DFT results

Within GGA-PBEsol, Hf$_{2}$NbO$_{10}$Zr$_{2}$ (R$\bar{3}$m, No. 166) (remark: doubtful) is found to have a N(E) within ~0.4 eV of E$_{F}$ of 0.267 states/eV per atom. Within PET-OMAD-S (machine-learned potential), GeO$_{8}$Si$_{3}$ (C2, No. 5) (-1.2% biaxial strain parallel to (001)) is found to have a strain-induced change in total energy of 0.647 meV atom⁻¹ and a mean in-plane stress σ$_{∥}$ (positive = tensile) of -0.601 GPa. N$_{2}$NbV (P$\bar{6}$, No. 174) (-1.5% biaxial strain parallel to (0001)) was studied in GGA-PBE, where its N(E) within ~0.4 eV of E$_{F}$ equals 0.158 states/eV per atom. M'-yttrium orthotantalate (P2/c, No. 13) (-0.75% biaxial strain parallel to (001)) was studied in MACE-MPA-0 (machine-learned potential), where its strain-induced change in total energy equals 0.985 meV atom⁻¹ and its mean in-plane stress σ$_{∥}$ (positive = tensile) equals -1.681 GPa. Within PET-OMat-S (machine-learned potential), Ge$_{3}$N$_{8}$Si$_{3}$ (P$\bar{6}$, No. 174) ([0001] axis strained uniaxially by +2%) is found to have a cell volume per atom of 12 A^3/atom. Co$_{3}$CuNi$_{4}$ (P3m1, No. 156) (-3% biaxial strain parallel to (10$\bar{1}$0)) was studied in GGA-PBEsol, where its cell volume per atom equals 10 A^3/atom. Within HSE06+D3(BJ)-ATM, CdO$_{2}$Sn (P4mm, No. 99) is found to have a theoretical band gap of 1.2 eV. cobaltous oxide (P4$_{2}$/mmc, No. 131) was studied in r²SCAN, where its total magnetic moment per atom equals 0.2 μ_B/atom. Within HSE06@PBE, disodium carbonate (C2/m, No. 12) (+3% biaxial strain parallel to (010), zero out-of-plane strain) is found to have a theoretical band gap of 5.4 eV. Within AM05, Ba$_{3}$O$_{7}$Sn$_{2}$ (I4/mmm, No. 139) is found to have a cell volume per atom of 16 A^3/atom. Within LDA, a sheet of SnO is found to have an electron affinity of 3.2 eV. Al$_{2}$GaInO$_{6}$ (P$\bar{3}$m1, No. 164) (uniaxial ε_[0001] = +2.25%, ε$_{⊥}$ = 0) was studied in LDA, where its average nearest-neighbor distance equals 1.918 angstrom, its minimum first-shell distance around Ga equals 2.058 angstrom and its longest Ga–neighbour distance in the first coordination sphere equals 2.058 angstrom.